Calculated properties

Calculations on the (111) coherent twin boundary in cubic Te1 Zn1 [#216] (a rotation twin, with 2×10²⁰ free electrons per cm³) with r2SCAN (remark: not checked against measurements) yield a fault energy of 11.8 mJ/m². With r2SCAN, we obtain for tetragonal (P42/nmc) HfO2 with Sr on 6.25% of the cation sites and compensating vacancies on 3.12% of the O sites (clamped to the polar phase's (001) plane at 0% biaxial strain, in its own lowest orientation, one quasi-random Hf30Sr2O62 cell) (remark: the same calculation in r2SCAN+rVV10 missed its lab check; the tetragonal cell is distorted, and is tetragonal only on average) a mean static permittivity (at fixed strain) of 27.1, a static permittivity normal to the film (at fixed strain, with its fourfold axis in the film's plane) of 29.0, a lowest principal static permittivity (at fixed strain) of 23.5, a middle principal static permittivity (at fixed strain) of 28.6 and a highest principal static permittivity (at fixed strain) of 29.3. Calculations on the gas-phase reaction SnH3(OH) → SnH3 + OH with a collision-limit estimate on PBE0-D3(BJ) (remark: not checked against measurements) yield a log10 of an upper bound on the high-pressure rate constant in s⁻¹ (200 °C) of -23.1, a log10 of an upper bound on the high-pressure rate constant in s⁻¹ (300 °C) of -16.1 and a log10 of an upper bound on the high-pressure rate constant in s⁻¹ (400 °C) of -11.2. Calculations on Mo in place of one Ta atom 1.2 Å below the Si-terminated TaSi2(10-12) surface with rev-vdW-DF2 (remark: this method missed its lab check on pure metals) yield a substitution energy (Mo taken from solid Mo, Ta returned to solid Ta) of 0.13 eV and a segregation energy (from the like site 4.2 Å deep, negative if this site is favored) of -0.05 eV. With PBEsol + transition-state theory with r2SCAN vibrations, we obtain for an Al_i center in monoclinic Al1 Cu1 [#12] (cell with β = 125°) (remark: the same calculation in r2SCAN missed its lab check on diffusion in compounds; its lowest form is Al on Cu's site plus Cu interstitial; the path runs obliquely to this direction) a log10 of the defect's own diffusion coefficient in cm²/s at 300 °C (along a) of -11.2. Calculations on a H_As center in cubic AlAs (charge +2, H relaxed off the site) with r2SCAN yield a distance from H to Al (the 2 nearest Al among the neighbors of H and of its starting site) of 1.92 Å, a stretching force constant between H and Al (the 2 nearest Al among the neighbors of H and of its starting site) of 0.2 eV/Å², a distance from H to Al (the 3rd to 4th nearest Al among the neighbors of H and of its starting site) of 3.67 Å and a stretching force constant between H and Al (the 3rd to 4th nearest Al among the neighbors of H and of its starting site) of -0.2 eV/Å². Calculations on gaseous AuS (name: gold monosulfide) with ωB97M-V//ωB97X-D3(BJ) yield a change in the cation's energy on relaxing from the neutral's geometry of 0.00 eV and a change in the anion's energy on relaxing from the neutral's geometry of 0.00 eV. Calculations on N on O's site in a stack of monoclinic HfO2(001) between TaN(001) electrodes (2.1 Å from the electrode's outer plane at interface 1, at a site bonded to 2 Hf + 1 Ta, 7.5×10¹³ per cm²) with LAK (remark: one site in one model) yield a number of Bader electrons that the electrode gains from the defect of 0.39 and a Bader charge of the N atom of -1.80 e. Calculations on Si-doped monoclinic ZrO2 (P21/c) with 6.25% of cation sites substituted (clamped to the polar phase's (001) plane at -3% biaxial strain, in its own lowest orientation, one quasi-random Zr30Si2O64 cell) with LDA (remark: not checked against measurements) yield an energy relative to the polar Pca21 film of -37.0 meV per formula unit. Calculations on a NH overlayer on the Si-terminated (011) face of IrSi (b < a < c axis setting) (1.57 nm² cell) with rev-vdW-DF2 (remark: not checked against measurements; the surface itself rearranges; at best metastable in rev-vdW-DF2; the thin slab's top layer has slid) yield a mean formation energy per adsorbate (17.8 per nm², against NH3(g) and H2(g)) of 0.78 eV. Calculations on gaseous SiF2ClBr (name: bromochlorodifluorosilane) with r2SCAN-D4//ωB97X-D3(BJ) (remark: this method's mean absolute error is over its lab check's limit) yield a vertical ionization energy of 11.38 eV. With optB88-vdW//rev-vdW-DF2, we obtain for the surface reaction TaCl5(ads) + AlCl2(ads) → TaCl4(ads) + AlCl3(ads) on Al-terminated Al3Ta(110) (remark: this method puts whole depositions too far uphill; the program warned about an electronic state) a reaction energy (each species adsorbed separately) of -1.43 eV.